Computed values

According to PBE+U, Ba2FeTl2O6 (I4/mmm) has a maximum local spin moment of 3.660 Bohr magnetons.